crystal & case & theory & remark & stable charge state at the VBM of amorphous InGaZnO4 [e] & charge state of lowest formation energy at the conduction band minimum of amorphous InGaZnO4 [e] \\
\hline
interstitial H near the interface of amorphous SiO2 on amorphous InGaZnO4 (model 2) & 0.6 Å into the amorphous InGaZnO4 from interface 1, bonded to 1 O at charge +1, bonded to 1 In + 1 Zn at charge -1 & TASK & one site in one model; shallow levels aren't counted; includes a wider rearrangement of the stack & 1 & -1 \\